DFT results

We ran r²SCAN (on a learned potential's structures, which DFT didn't relax again where its forces were small, with any size correction from that potential's own relaxations) on Mg4TiGe3O12 (R-3) (ion: Cu, by: interstitial, directions: 1) and found that its migration barrier for interstitial Cu along the easiest path is 1.15 eV.
We ran r²SCAN+U (on a learned potential's structures, which DFT didn't relax again where its forces were small, with any size correction from that potential's own relaxations) on FeGe₂O₇Y (C2/m) (ion: Cu, by: interstitial, directions: 1) and found that its migration barrier for interstitial Cu along the easiest path is 0.7 eV.
We ran r²SCAN (on a learned potential's structures, which DFT didn't relax again where its forces were small, with any size correction from that potential's own relaxations) on B₂BeO₄ (Cc) (ion: Cu, by: interstitial, directions: 1) and found that its migration barrier for interstitial Cu along the easiest path is 3.86 eV.
When BaBe₃O₄ (P-62c) (ion: Cu, by: interstitial, directions: 1) is calculated with r²SCAN (on a learned potential's structures, which DFT didn't relax again where its forces were small, with any size correction from that potential's own relaxations), the migration barrier for interstitial Cu along the easiest path is 1.46 eV.
We ran r²SCAN (on a learned potential's structures, which DFT didn't relax again where its forces were small, with any size correction from that potential's own relaxations) on Mg₃O₆W (Ia-3) (ion: Cu, by: interstitial, directions: 1) and found that its migration barrier for interstitial Cu along the easiest path is 0.48 eV.
We ran r²SCAN (on a learned potential's structures, which DFT didn't relax again where its forces were small, with any size correction from that potential's own relaxations) on O₃RaTc (P6₃/mmc) (ion: Cu, by: interstitial, directions: 1) (remark: here with no correction for the supercell's size) and found that its migration barrier for interstitial Cu along the easiest path is 2.80 eV.
We ran r²SCAN (on a learned potential's structures, which DFT didn't relax again where its forces were small, with any size correction from that potential's own relaxations) on SiC (P-6m2) and found that its migration barrier for interstitial Cu along the easiest path is 1.14 eV.
We ran r²SCAN (on a learned potential's structures, which DFT didn't relax again where its forces were small, with any size correction from that potential's own relaxations) on bixbyite-type alumina (ion: Cu, by: interstitial, directions: 1) and found that its migration barrier for interstitial Cu along the easiest path is 1.79 eV.